| Formula | Symmetry | System | Functional | Remark | Result |
|---|---|---|---|---|---|
| LaSnSbO6 | #162 | - | r²SCAN | - | computed band gap E_g 2.60 eV |
| C26H34N4 | #2 | - | HSE06+D3 | - | computed band gap E_g 2.47 eV |
| Ga3Te4 | C2/m | - | SCAN | doubtful: it includes the strain energy of another functional's geometry | ΔE_f -0.17 eV/atom |
| Ti3Ni3PtAs4 | #8 | - | HSE | - | computed band gap E_g 1.00 eV |
| ordered Mo0.5W0.5C | #187 | in the NbMoC2 lattice | MACE-MPA-0 (machine-learned potential) | - | Hill shear modulus 158.9 GPa; E_VRH 411.4 GPa; second-order elastic constant C11 546.0 GPa; second-order elastic constant C12 170.1 GPa; second-order elastic constant C13 220.4 GPa; second-order elastic constant C33 734.8 GPa |
| W2RuCu | #123 | - | PET-OMat-S (machine-learned potential) | - | second-order elastic constant C44 140.0 GPa; ν (Hill average) 0.317 |
| Ag5Ni4 | I4/mmm | - | r²SCAN | - | density of states within about 0.2 eV of the Fermi energy 0.716 states/eV per atom; spin polarization around the Fermi energy -57.89 %; largest single-site spin moment (m_max) 0.649 Bohr magnetons |
| CuTlS2 | #115 | - | r²SCAN | - | second-order elastic constant C44 30.00 GPa; ν (Hill average) 0.343; longitudinal acoustic velocity (polycrystalline average) 3.899 km s⁻¹; S-wave velocity of the polycrystalline material 1.908 km s⁻¹; θ_D from elastic constants 226.7 K |